{"compound": "O₅TiW", "space_group": "Pm, monoclinic", "system": "biaxial ε_∥ = -2%, (001) plane", "method": "optB88-vdW", "hole effective mass (harmonic mean over directions) [m₀]": 1.830}
{"compound": "HfO₄Ti", "space_group": "I4̄m2, tetragonal", "system": "+2.25% shear deformation between [110] and [001]", "method": "GGA-PBEsol", "remark": "doubtful", "hole effective mass (harmonic mean over directions) [m₀]": 2.536}
{"compound": "CdS", "space_group": "P6₃mc, hexagonal", "method": "revPBE", "hole effective mass (harmonic mean over directions) [m₀]": 0.336, "experiment": "CdS (wurtzite, P63mc): hole mass = 0.8 m_e"}
{"compound": "O₃Pb₂", "space_group": "Cmcm, orthorhombic", "system": "uniaxial strain ε = +1% along [100]", "method": "GGA-PBEsol", "remark": "doubtful", "hole effective mass (harmonic mean over directions) [m₀]": 1.232}